Task: estimate the DFT-PBE result for TaWSi2C4 (I-4) (1 + 1 superlattice) (remark: doubtful: it includes the strain energy of another functional's geometry).
Answer: formation energy from the elements 0.30 eV/atom

Task: estimate the DFT-r2SCAN result for intermetallic Ta$_2$Mo (Fmmm, No. 69).
Answer: density of states within about 0.4 eV of the Fermi energy 0.874 states/eV per atom

Q: What does DFT (LDA) give for a 2D sheet of bismuth sulphide?
A: The theoretical minimum direct band gap is 1.413 eV.

Q: What does DFT-r2SCAN give for VGeO4 (P-421m) (2 + 2 superlattice)?
A: The m$_e$* is 2.11 m₀.